Simulation summary

[r2SCAN] TaNi₃ (P6₃/mmc), neutral Ni vacancy defect (v_{Ni}), calculated in a cell of 24 atoms: DOS within ~0.4 eV of E_F = 0.537 states/eV per atom
[vdW-DF2] KCuCl₂, (11-20) film, roughly 10 angstroms thick, using the ordered phase's crystallographic axes, outermost potassium atoms replaced by rubidium: ionization potential (IP) = 5.53 eV
[PBEsol] Mo₂CoB₂, (100) film, approx. thickness 11 Å, Fe instead of the outermost Co: vacuum work function = 4.63 eV
[r²SCAN+SOC] SrAl (Cmcm), neutral Al-on-Sr antisite defect (Al_{Sr}), calculated in a cell of 32 atoms: DOS within ~0.4 eV of E_F = 0.595 states/eV per atom
[r²SCAN+D3(BJ)] Pt₃S₂Se₂Te₂ (Cm), neutral interstitial S (Sᵢ), 36-atom cell, chemical potentials of the pure elements: defect formation energy = 1.53 eV
[LDA] Mg4Au2In (R-3m): DOS within ~0.4 eV of E_F = 0.328 states/eV per atom
[HSEsol] Ti₂PtCuAl₂ (P6̄m2): DOS within ~0.4 eV of E_F = 0.552 states/eV per atom
[r2SCAN] Mg₄BeZnS₄Se₂ (Amm2) (remark: doubtful): hole effective mass (harmonic mean over directions) = 0.589 mₑ
[rVV10] 2H-TaS₂, Ge on the S site (Ge_{S}), sublattice concentration 1/16: substitution energy E_sub = 2.81 eV
[r²SCAN+rVV10] Ni3B (I-4): calculated bandgap = 0.00 eV; vs lab value: Ni3B (Pnma): band gap = 0 eV (a metal, no gap)
[HSE06] KScO2 (P63/mmc), (11-20) surface, 6.4 Å film: mean nearest-neighbour (NN) spacing = 2.140 Å, slab thickness d between the centres of the outermost atoms = 6.235 Å, shortest interatomic contact = 1.955 Å
[PBEsol] Mg₃ZnTe₄ (Cm): theoretical density = 4.207 g/cm3, mean nearest-neighbour (NN) spacing = 2.710 Å, cell length a = 16.62 Å, b-axis lattice constant = 4.476 Å, unit-cell edge length c = 7.787 Å, angle between the a and c axes of the conventional cell = 117.8 deg
[PBEsol] (112̄0)-oriented Pt₃Ni₅ surface (R3m), 4.0 Å thick film: surface energy σ = 2.38 J/m²
[PBEsol] Ba₂Ag₆In (P3̄m1): DOS within ~0.4 eV of E_F = 0.441 states/eV per atom, G_Hill = 12.63 GPa, VRH-averaged elastic modulus E = 35.17 GPa, elastic stiffness c11 = 63.77 GPa, elastic stiffness c12 = 43.46 GPa, elastic stiffness c13 = 52.47 GPa
[LDA] Sc₂GaAlN₄ (I4̄), neutral Al vacancy defect (v_{Al}), 32-atom cell, chemical potentials of the pure elements (remark: doubtful: it includes the strain energy of another functional's geometry): defect formation energy = 9.60 eV
[r2SCAN] Nb₂TiSiC₄ (P3m1): cell length a = 3.339 Å, unit-cell edge length c = 10.72 Å